Q: What does PBEsol give for monoclinic ordered In0.5AlGa0.5NSb in Pm, no. 6?
A: The wavenumber of the lowest-lying optical phonon at the Brillouin zone centre (negative if imaginary) is 53.66 1/cm.